Calculated properties

r2SCAN+SOC gives C13H16I2N4O (P-1, #2) a r2SCAN-calculated gap including spin-orbit effects of 1.91 eV.
r2SCAN predicts that Cs2KTlF6 (C2/m) has a 5p-projected electron count per Cs site in the occupied bands of 5.9, a centre of gravity of the occupied Cs 5p states with respect to the top of the valence band of -4.84 eV, a 3p-projected electron count per K site in the occupied bands of 6.0, a centre of gravity of the occupied K 3p states with respect to the top of the valence band of -9.36 eV, a 6s-projected electron count per Tl site in the occupied bands of 0.6 and a centre of gravity of the occupied Tl 6s states with respect to the top of the valence band of -4.13 eV.
r2SCAN gives Co5Zn3 (Cmmm) a real permittivity ε′ at 633 nm of -9.8 and an imaginary part of the relative permittivity at 633 nm of 19.
r2SCAN gives Pd2Al5 (C2/c, #15) an electric field gradient (EFG) Vzz at palladium nuclei of 1.95 ×10²¹ V/m², a ηQ(Pd) of 0.96, an unsigned quadrupole coupling constant (QCC) of Pd of 31.1 MHz and a highest-frequency Pd NQR line of 8.29 MHz.